Calculated properties

In the lab, CdSiAs2 (I-42d) shows a band gap of 1.55 eV (chalcopyrite, at Γ). HSE06 predicts that chalcopyrite CdSiAs2 has a theoretical smallest direct band-gap energy Eg,dir of 1.51 eV.
HSE06 predicts that hexagonal PbLuBi3Si3O13 [P63] has a theoretical smallest direct band-gap energy Eg,dir of 5.10 eV.
HSE06 gives cubic LiAlO2 [Ia-3d] a theoretical smallest direct band-gap energy Eg,dir of 6.08 eV.
HSE06 gives tetragonal CuHg2GaS4 [I-4] a theoretical smallest direct band-gap energy Eg,dir of 0.98 eV and a theoretical SOC-corrected band gap of 0.97 eV.
HSE06 gives MgSnTe2 [P63mc] a theoretical smallest direct band-gap energy Eg,dir of 1.06 eV.
HSE06 gives triclinic Sc6Si10O29 [P-1] a theoretical smallest direct band-gap energy Eg,dir of 6.67 eV.
r²SCAN+U gives rhombohedral ErCuO2 [R-3m] (remark: 4f levels left out) a theoretical smallest direct band-gap energy Eg,dir of 3.50 eV.
HSE06 predicts that orthorhombic CaAlTiN3 [Cmcm] has a theoretical smallest direct band-gap energy Eg,dir of 2.13 eV, a crystal density of 3.53 g/cm^3 and an energy relative to competing phases of 325 meV/atom.
HSE06 gives tetragonal Sc2Ni2SnTe [P-4m2] a theoretical smallest direct band-gap energy Eg,dir of 0.24 eV.
HSE06 predicts that CrTi2VO5N [P1] has a theoretical smallest direct band-gap energy Eg,dir of 1.38 eV.
HSE06 gives monoclinic ordered MgHg0.25Cd0.75ZnAs2 [C2/c] a theoretical smallest direct band-gap energy Eg,dir of 0.83 eV.
HSE06+D3 gives monoclinic (OF2)(CF4) [P21] a theoretical smallest direct band-gap energy Eg,dir of 6.60 eV, a crystal density of 1.80 g/cm^3 and an energy relative to competing phases of 30 meV/atom.
r²SCAN+rVV10 predicts that K2NaTaSe2S2 [Fmm2] has a theoretical smallest direct band-gap energy Eg,dir of 2.26 eV.
HSE06 gives orthorhombic DySBr [Pmmn] (remark: 4f levels left out) a theoretical smallest direct band-gap energy Eg,dir of 3.75 eV and a theoretical SOC-corrected band gap of 3.69 eV.
HSE06 gives rhombohedral Tl2CaTe2 [R-3m] a theoretical smallest direct band-gap energy Eg,dir of 1.66 eV and a theoretical SOC-corrected band gap of 0.85 eV.
HSE06 gives chalcopyrite ZnSnN2 [I-42d] a theoretical smallest direct band-gap energy Eg,dir of 1.20 eV and a theoretical SOC-corrected band gap of 1.20 eV.